Simulation summary

When the nearest metal to an H on metal at an O vacancy holding one H (charge +1) in a-InGaZnO₄ obtained at a quenching rate of 3 K ps⁻¹ is calculated with LAK ΔSCF on r²SCAN geometries (remark: not checked against measurements; a learned potential made the glass; some sites include a lasting rearrangement of the glass), the intersite spread in the chemical shift of the In 3d photoelectron binding energy (1σ, restricted to the 5 sites where that atom is In) is 0.43 eV and the intersite spread in the chemical shift of the Zn 2p photoelectron binding energy (1σ, restricted to the 7 sites where that atom is Zn) is 0.32 eV.